Computed values

LAK on r²SCAN geometries gives BAs (F-43m) with a substitutional tin concentration of 2.3×10²¹ cm⁻³ (6.25% of the boron sublattice) (periodic dopants in charge state q = 0, undoped lattice parameters from r2SCAN, w/o SOC) (remark: the same calculation in HSE06 missed its lab check) a calculated electron-induced band gap change in the pristine host (jellium model, equal carrier density) of -0.019 eV, an optical mass of the pristine host at the same free-electron density with compensating jellium of 0.419 m₀ and a Drude plasma frequency of the pristine host with the same electron concentration and a uniform compensating background of 2.74 eV. LAK on r²SCAN geometries gives a Ga atom (with a share of the trapped electrons; neighbours O at 1.90, 1.93 and 1.94 Å; nearest metal Ga at 2.63 Å; 1.68 Å from the defect) at an O vacancy (charge 0; the missing O was bonded to 3 Ga; nearest metals Ga at 1.6 Å, Ga at 1.7 Å, Ga at 2.3 Å, Ga at 3.2 Å and Ga at 3.3 Å) in amorphous Ga-Zn oxide (Ga:Zn = 5:1) (remark: such values missed their lab check; a learned potential made the glass; includes a lasting rearrangement of the glass) a ⁷¹Ga quadrupole coupling C_Q (eQV_zz/h) of -17.2 MHz and an EFG asymmetry parameter η of 0.37. r2SCAN meta-GGA gives an O atom (bonded to 3 In and 1 Zn; 3.15 Å from the defect) at interstitial H (charge -1; as H on metal; nearest metals In at 1.9 Å, In at 2.0 Å, Zn at 2.7 Å, In at 3.2 Å and In at 3.4 Å) in amorphous oxide of In and Zn in the atomic ratio 5:1 (remark: not checked against measurements; a learned potential made the glass; usually not the lowest form at this charge; without the cell's charged background, about 0.2 eV higher per unit of positive charge; with the core hole its sign may differ) an initial-state contribution to the O 1s binding energy shift from the average over O atoms in the defect-free film of 0.10 eV and an initial-state ΔBE(O 1s) vs. the same atom without the defect of 0.25 eV. PBE0-D3(BJ)/SMD//B3LYP-D4 gives the aqueous cleavage of the Si-O bond of SiF3-OSiH3 (a cluster model of SiO2) by F⁻ (no further explicit waters, etchant at 1 mol/L, associative path) (remark: this method missed its lab check; the vibrations don't confirm a saddle; with so few waters the separated reactants lie too high, so the etchant seems too reactive) a G_rel of the 1st TS (forming Si–F bond, 25 °C, zero at separated reactants) of 20.1 kJ/mol. r²SCAN with semicore states predicts that a Zn atom (bonded to 4 O at 1.93 to 2.01 Å) in amorphous InGaZnO4 quenched at 3 K/ps (pristine structure from quench run 6) (remark: such values missed their lab check; a learned potential made the glass) has a ⁶⁷Zn NMR quadrupolar coupling parameter C_Q of 13.7 MHz. optB88-vdW//rev-vdW-DF2 gives the surface reaction Mo((CH3)3CN)2(NH2)* → Mo((CH3)3CN)2* + NH2* on β-Mo2N(001) with mixed Mo/N termination (remark: this method puts whole depositions too far uphill; the program warned about an electronic state) a reaction energy with each species adsorbed separately of -0.17 eV. LAK on r²SCAN geometries predicts that an O atom (bonded to 3 In and 1 Ga; to 3 In without the defect; 2.47 Å from the defect) at an O vacancy with one H 2.6 Å away (charge -1; as H on metal; the missing O was bonded to 3 In; the metals nearest to the vacant site are In at 1.6 Å, In at 2.2 Å, In at 2.5 Å, In at 2.8 Å and Ga at 3.0 Å) in amorphous In-Ga oxide (In:Ga = 3:1) (remark: such values missed their lab check; a learned potential made the glass; it may ionize in a larger cell; metals trap two of the electrons, and in HSE06 such forms are almost never as stable as charge +1) has a nuclear quadrupole coupling constant C_Q of ¹⁷O of 2.35 MHz. LC-ωPBE-D3(BJ)/SMD//B3LYP-D4 gives aqueous-phase scission of the silicon–germanium bond in SiH2(GeH3)-GeH3 (a molecular model for SiGe) by HF (associative attack at 1 molar etchant, with 2 more water molecules included explicitly) (remark: this method missed its lab check; the change with temperature is unreliable; ωB97M-V's barriers for Ge and SiGe are far above those from measured etch rates) a log10 of the reaction rate per bond in 1/s from the Eyring equation at 80 °C with 1 M etchant of -6.0.